| crystal | system | theory | remark | result |
|---|---|---|---|---|
| amorphous SiO$_2$ surface with OH at an areal density of 4.1 nm⁻² | Ru atom (bonded to 2 O of the surface) of the adsorbed product of the step O-H* + O-Ru(C5H5)* → (O)2Ru* + CpH (earlier: RuCp2 binds at O-H and loses Cp as CpH), coverage 0.69 per nm² | r2SCAN ΔSCF on r2SCAN+rVV10 geometries | not checked against measurements; one small patch, and a learned potential made the glass; the surface is metastable, as it has a lower form; the product may have lower forms; about the mean of a spin-split line; functionals disagree widely; less sure for a transition metal in a compound | initial-state part of the Ru 3d5/2 shift (relative to Ru bonded to 10 C in gaseous RuCp2) 3.01 eV |
| hydroxyl-terminated monoclinic HfO$_2$ ($\bar{1}$11) (terminal OH: 2.3 nm⁻², bridging OH: 2.3 nm⁻², H$_2$O: 2.3 nm⁻²) | Ru atom (bonded to 4 O, and to 2 O of the surface) of intact adsorbed RuO4, coverage 0.76 per nm² | r2SCAN ΔSCF on r2SCAN+rVV10 geometries | not checked against measurements; a bond of the surface opens; less sure for a transition metal in a compound | ΔBE_initial(Ru 3d5/2) vs. Ru bonded to 4 O in RuO$_4$(g) -0.56 eV |